{"compound": "amorphous Si3N4 surface with 4.3 F atoms and 4.3 NH groups per nm²", "system": "reaction N-H* + HfCl4 → N-HfCl3* + HCl, surface cell area 1.16 nm²", "method": "r2SCAN+rVV10", "remark": "one patch of a glass that a learned potential made; the slab has a lower form", "partial charge of the reacting N atom at the transition state from Bader analysis [e]": -2.11, "partial charge of the reacting H atom at the transition state from Bader analysis [e]": 0.40, "partial charge of the reacting Hf atom at the transition state from Bader analysis [e]": 2.44, "partial charge of the reacting Cl atom at the transition state from Bader analysis [e]": -0.50}
{"compound": "amorphous In-Zn oxide (In:Zn = 2:1)", "system": "O atom (bonded to 2 In and 2 Zn; 3.42 Å from the defect) at an O vacancy (charge +2; the missing O was bonded to 1 In and 3 Zn; nearest metals Zn at 2.0 Å, Zn at 2.0 Å, Zn at 2.3 Å, In at 2.7 Å and In at 3.3 Å)", "method": "LAK on r2SCAN geometries", "remark": "such values missed their lab check; a learned potential made the glass; the sign means little, as η is near 1", "¹⁷O quadrupole coupling constant (C_Q) [MHz]": 1.46}